First-principles data

compound, space group, case, functional, remark, result, experiment
(001) body-centered tetragonal In surface, -, film 9.1 angstroms in thickness, PW91, doubtful, electronic DOS in a window of about ±0.2 eV centered on the Fermi energy 0.584 states/eV per atom, -
monoclinic MoWTe4, Pm, "free-standing 2D crystal, 2L", LDA (VWN), -, density of states at the Fermi level 0.190 states/eV per atom, -
(110) cubic TaC surface, -, film 11.1 angstroms in thickness, DFT (PBE), -, mean distance to the closest neighbouring atom 2.189 Å; vertical distance between the film's topmost and bottommost nuclei 9.535 Å; separation of the closest pair of atoms 2.103 Å, -
trigonal Zn3Hg3Se3Te2S, P31m, -, r2SCAN+D3(BJ), -, atomic volume 26.8 Å³/atom, -
monoclinic AlGa3O6, Cm, "neutral vacant Ga site (site 1 of 3), supercell size: 30 atoms, reference: pure elements", DFT (PBE), -, formation energy 9.01 eV, -
monoclinic TiZr2HfSi4, Pm, "neutral native Si interstitial, supercell size: 32 atoms, reference: pure elements", DFT (PBE), -, formation energy 3.79 eV, -
AlGaN2, P3m1, "(11-20) surface, 7.9 Å film", PBE0@PBE, -, electron affinity (EA) 2.85 eV, -
monoclinic SiGe, Cm, "Ga substituting for Si (site 4 of 5), 1 out of 15", rSCAN, doubtful, calculated widest band gap in the vicinity of the Fermi level 0.662 eV, "Si0.5Ge0.5 (alloy, amorphous): optical gap 1.43 eV (film, hydrogenated a-Si,Ge:H, about 50 at.% Ge, magnetron sputtered, Tauc plot)"